Calculated properties

We ran r2SCAN on Ge1 O6 Si2 (C222, no. 21) and found that its me* is 0.54 m0.
When Pb2HfSnO6 (P4/mmm) is calculated with PBE, the me* is 0.28 m0.
We ran PBEsol on double perovskite Ca2TiSiO6 (+1.5% biaxial strain in the (001) plane) and found that its me* is 1.00 m0.
We ran GFN1-xTB (tight binding) on ordered Ge0.125Si0.875 (R3m, no. 160) (+1.5% uniaxial strain along [0001]) (remark: doubtful: the gap is so narrow that the bands may be inverted) and found that its me* is 0.31 m0.
We ran r2SCAN+SOC on ordered Ge0.4Si0.6 (R-3m, no. 166) and found that its me* is 0.26 m0.
We ran PBE on O6 Pb1 Sr2 Ti1 (I4/m, no. 87) and found that its me* is 0.40 m0.
When a sheet of Bi4S3Te3 (+0.8% biaxial strain in its plane) is calculated with PBE+D3(BJ), the me* is 0.14 m0.
When BaSrZr2O6 (P4/mmm) (+2.4% biaxial strain in the (001) plane) is calculated with LDA, the me* is 0.49 m0.